When the (Al(Ge) + F(O)) complex in rutile GeO2 (in the q = 0 charge state) is calculated with DFT-r2SCAN, the O Bader charge (mean of 4 atoms, 2.9 Å from defect centre) is -1.29 e, the O Bader charge (mean of 2 atoms, 3.5 Å from defect centre) is -1.28 e, the Bader effective charge of an individual Ge atom at a distance of 3.6 Å from the defect center is 2.58 e and the Bader effective charge of an individual O atom at a distance of 4.6 Å from the defect center is -1.31 e.

We ran r2SCAN on r2SCAN+rVV10 geometries on an O atom (in O2; bonded to O, and to Si of the surface) of reacted O3 (split into H2NO (with NH2 from the slab, with no bond to the surface) and O2 (on Si)) on α-cristobalite SiO2(101) with 4.9 NH2 per nm² (coverage 0.61 per nm²) (remark: one of several forms of this termination; the surface is metastable, as it has a lower form; other products may be lower) and found that its initial-state Bader charge of O (no core hole) is -0.83 e, its net Bader charge of the core-ionized oxygen atom, core-hole charge included is -0.48 e and its Bader electron gain ΔN of the adsorbate in response to core ionization (overestimates the transferred charge) is 0.38.